First-principles data

formula; symmetry; case; functional; result; expt.
zinc sulfide; No. 136; -; r2SCAN+D3(BJ); theoretical Eg (direct) 2.771 eV; ZnS (sphalerite, F-43m): band gap = 3.8 eV (p-type)
GeO6TaY; No. 149; (0001)-plane biaxial strain: -3%; HSE06 hybrid DFT; "theoretical Eg (direct) 5.607 eV; median ħω of optical transitions 11.19 eV"; -